{"compound": "Zr2Ti2BiAs", "space_group": "#107", "method": "r²SCAN", "mean Bader effective charge QB of Zr [e]": 1.15, "mean Bader effective charge QB of Ti [e]": 0.70, "mean Bader effective charge QB of Bi [e]": -1.74, "mean Bader effective charge QB of As [e]": -1.96}
{"compound": "AuIr2Te4", "space_group": "#227", "method": "r2SCAN+rVV10", "mean Bader effective charge QB of Au [e]": -0.31, "mean Bader effective charge QB of Ir [e]": -0.38, "mean Bader effective charge QB of Te [e]": 0.27}